{"formula": "interfacial diffusion of Zn along the Ti-terminated Rh(111)–TiN(111) coincidence boundary", "case": "16:13 coincidence cell, rotation angle 13.9°, TiN strained by -0.4% and -0.4%", "xc": "DFT-PBEsol", "remark": "the same calculation in r2SCAN missed its lab check; an idealized interface; metastable, as the host can rebuild around the defect", "energy of the Zn_Rh–v_Rh pair above the most favourable Zn configuration there [eV]": 1.48}